{"formula": "Ni4AuS8", "sg": "F-43m", "xc": "DFT-r2SCAN", "CIELAB lightness L*": 74, "color coordinate a*": 5, "CIELAB b* (+ yellow, − blue)": 6, "C*ab": 7}
{"formula": "SrZnAl intermetallic", "sg": "#62", "xc": "DFT-r2SCAN", "CIELAB lightness L*": 83, "color coordinate a*": -4, "CIELAB b* (+ yellow, − blue)": 8, "C*ab": 9}
{"formula": "MgZrAu4 intermetallic", "sg": "#12", "xc": "DFT-r2SCAN", "CIELAB lightness L*": 76, "color coordinate a*": -2, "CIELAB b* (+ yellow, − blue)": 3, "C*ab": 4}
{"formula": "La3Rh2Zn intermetallic", "sg": "#123", "xc": "DFT-r2SCAN", "CIELAB lightness L*": 78, "color coordinate a*": -5, "CIELAB b* (+ yellow, − blue)": 1, "C*ab": 5}
{"formula": "Ca2PdPt3 intermetallic", "sg": "#166", "xc": "DFT-r2SCAN", "CIELAB lightness L*": 80, "color coordinate a*": 3, "CIELAB b* (+ yellow, − blue)": 6, "C*ab": 6}
{"formula": "CoNi2Zn intermetallic", "sg": "#47", "xc": "DFT-r2SCAN", "CIELAB lightness L*": 83, "color coordinate a*": 4, "CIELAB b* (+ yellow, − blue)": 3, "C*ab": 5}
{"formula": "Mg4Cu2Ga5 intermetallic", "sg": "#10", "xc": "DFT-r2SCAN", "CIELAB lightness L*": 92, "color coordinate a*": -2, "CIELAB b* (+ yellow, − blue)": 2, "C*ab": 3}
{"formula": "Hf2AuAl", "sg": "P4/mmm", "xc": "DFT-r2SCAN", "CIELAB lightness L*": 78, "color coordinate a*": 0.00, "CIELAB b* (+ yellow, − blue)": 4, "C*ab": 4}
{"formula": "Hf2ZrMn", "sg": "P4/mmm", "xc": "DFT-r2SCAN", "CIELAB lightness L*": 77, "color coordinate a*": 5, "CIELAB b* (+ yellow, − blue)": 1, "C*ab": 5}
{"formula": "SrPd2Sn2 intermetallic", "sg": "#139", "xc": "DFT-r2SCAN", "CIELAB lightness L*": 74, "color coordinate a*": 5, "CIELAB b* (+ yellow, − blue)": 12, "C*ab": 13}
{"formula": "Sr2PdZnGa2 intermetallic", "sg": "#72", "xc": "DFT-r2SCAN", "CIELAB lightness L*": 81, "color coordinate a*": -3, "CIELAB b* (+ yellow, − blue)": 6, "C*ab": 6}
{"formula": "ScRh6Ga5 intermetallic", "sg": "#65", "xc": "DFT-r2SCAN", "CIELAB lightness L*": 73, "color coordinate a*": 0.00, "CIELAB b* (+ yellow, − blue)": -2, "C*ab": 2}
{"formula": "La4CSe2S", "sg": "#10", "xc": "r²SCAN+rVV10", "CIELAB lightness L*": 49, "color coordinate a*": 8, "CIELAB b* (+ yellow, − blue)": -4, "C*ab": 9}
{"formula": "Sc3RhCu2 intermetallic", "sg": "#164", "xc": "DFT-r2SCAN", "CIELAB lightness L*": 69, "color coordinate a*": 4, "CIELAB b* (+ yellow, − blue)": 12, "C*ab": 12}
{"formula": "Sc2CoPt intermetallic", "sg": "#123", "xc": "DFT-r2SCAN", "CIELAB lightness L*": 70, "color coordinate a*": 6, "CIELAB b* (+ yellow, − blue)": -5, "C*ab": 7}
{"formula": "La3AgAu3 intermetallic", "sg": "#44", "xc": "DFT-r2SCAN", "CIELAB lightness L*": 78, "color coordinate a*": 4, "CIELAB b* (+ yellow, − blue)": 8, "C*ab": 8}
{"formula": "strontium silver germanide Sr3Ag2Ge3", "sg": "#63", "xc": "DFT-r2SCAN", "CIELAB lightness L*": 73, "color coordinate a*": -3, "CIELAB b* (+ yellow, − blue)": 3, "C*ab": 4}
{"formula": "La2Au2In", "sg": "P4/mbm", "xc": "DFT-r2SCAN", "CIELAB lightness L*": 78, "color coordinate a*": 1, "CIELAB b* (+ yellow, − blue)": 12, "C*ab": 12}
{"formula": "Ti4TaNi5Sn5", "sg": "R3m", "xc": "DFT-r2SCAN", "CIELAB lightness L*": 78, "color coordinate a*": -1, "CIELAB b* (+ yellow, − blue)": 3, "C*ab": 3}
{"formula": "niobium platinum silicide NbPtSi", "sg": "#62", "xc": "DFT-r2SCAN", "CIELAB lightness L*": 77, "color coordinate a*": -2, "CIELAB b* (+ yellow, − blue)": 4, "C*ab": 4}
{"formula": "MgNi6Zn6 intermetallic", "sg": "#71", "xc": "DFT-r2SCAN", "CIELAB lightness L*": 80, "color coordinate a*": 4, "CIELAB b* (+ yellow, − blue)": 11, "C*ab": 11}
{"formula": "Sr4Ge5Si2", "sg": "#10", "xc": "DFT-r2SCAN", "CIELAB lightness L*": 73, "color coordinate a*": -1, "CIELAB b* (+ yellow, − blue)": -3, "C*ab": 3}
{"formula": "Mg2Pd5As2", "sg": "P4/mmm", "xc": "DFT-r2SCAN", "CIELAB lightness L*": 82, "color coordinate a*": 2, "CIELAB b* (+ yellow, − blue)": 6, "C*ab": 6}
{"formula": "HfRhGa2 intermetallic", "sg": "#63", "xc": "DFT-r2SCAN", "CIELAB lightness L*": 74, "color coordinate a*": 6, "CIELAB b* (+ yellow, − blue)": 1, "C*ab": 6}